{"compound": "vacuum-separated ZrO2 (112) slab containing 8 cation planes and constructed from the tetragonal structure (space group P42/nmc)", "system": "indices w.r.t. 3.6×3.6×5.2 Å cell, 2×1 in-plane repeat, clean", "method": "one-shot HSE06 on r2SCAN+rVV10 orbitals and geometries", "remark": "not checked against measurements; it may have no barrier to the lower form; only metastable; the k-mesh can miss a band edge", "mean electron affinity χ of the two faces, referenced to the bulk conduction band minimum [eV]": 2.00}
{"compound": "surface reaction CNC(CH2)NC(ads) → CH2CNC(ads) + CN(ads) on Ru(0001) at an initial CN coverage of 3.9 nm⁻²", "system": "supercell area of 1.02 nm²", "method": "RPBE//rev-vdW-DF2", "coverage-induced shift of the transition-state energy from its clean-surface value, both relative to the gas phase [eV]": 0.80}
{"compound": "Mo(HBr)(NH)Br3 on β-Mo2N(001) with both Mo and N atoms in the terminating layer", "method": "rev-vdW-DF2", "d_min(Mo_ads-Mo_surf) [Å]": 2.85, "shortest Br-Mo distance (adsorbate Br, surface Mo) [Å]": 2.61, "shortest N-Mo distance (adsorbate N, surface Mo) [Å]": 2.00, "maximum Mo-Br bond length within the adsorbate [Å]": 2.83, "d(Br–H) in the adsorbate [Å]": 1.45, "d(Mo–N) in the adsorbate [Å]": 1.88}
{"compound": "pristine (0001) facet of α-phase Al2O3", "system": "C atom (in C4H12NSi; bonded to 3 H and Si; C-Si 1.86 Å) of the adsorbed product of the step SiMe2(NMe2)2 → SiMe2(NMe2)* + NMe2*, adsorbed at an areal density of 0.73/nm²", "method": "r2SCAN ΔSCF on r2SCAN+rVV10 geometries", "remark": "not checked against measurements; the product may have lower forms", "C 1s core-level binding energy minus that of C bonded to 3 H and one Si in SiMe2(NMe2)2(g) [eV]": -0.51, "initial-state component of the C 1s chemical shift with respect to C with one Si and 3 H neighbours in bis(dimethylamino)dimethylsilane vapour [eV]": 0.37, "final-state contribution to the C 1s binding-energy shift relative to C bonded to 3 H and Si in gas-phase SiMe2(NMe2)2 [eV]": -0.88}
{"compound": "amorphous indium gallium zinc oxide with an atomic ratio of In:Ga:Zn = 4:1:1", "system": "O atom (neighbours Ga at 1.80 Å (which has 4 O), In at 2.13 Å (6 O), In at 2.14 Å (6 O)), defect-free quenched configuration #4, spectral broadening 1 eV, measured ZnO peak used as the energy calibration standard", "method": "r2SCAN with half a core hole", "remark": "not checked against measurements; a learned potential made the glass", "X-ray absorption cross-section σ at O K-edge peak 1 of 2 [Mb]": 1.18, "σ_peak (O K-edge, 2nd of 2 peaks) [Mb]": 1.13}
{"compound": "α-cristobalite SiO2(101) surface with a single-silanol density of 4.9 nm⁻²", "system": "reaction OH* + CF3COOH → O2CCF3* + H2O (surface group's replacement), 1.63 nm² supercell", "method": "rev-vdW-DF2//r2SCAN+rVV10", "remark": "not checked against measurements; a higher saddle may lie on the way; the saddle covers only a later part of the step", "transition-state energy relative to the adsorbed state [eV]": 1.12, "ETS relative to separated reactants [eV]": 0.30, "reverse barrier from the adsorbed products [eV]": 0.65}
{"compound": "rutile GeO2", "system": "P-for-Ge substitution (PGe), chemical potentials referenced to the elemental phases", "method": "HSE06", "remark": "not checked against measurements", "defect formation energy E^f for a mid-gap Fermi level [eV]": -0.44, "defect charge state q (EF at midgap) [e]": 1, "defect formation energy of the +1 charge state for EF at the valence band edge [eV]": -2.34}
{"compound": "the gas-phase ion-pair formation e⁻ + CHF2Br → CHF2⁺ + Br⁻ + e⁻", "method": "CCSD(T)//ωB97X-D3(BJ)", "remark": "not checked against measurements", "thermochemical threshold Eth(0 K) [eV]": 8.34}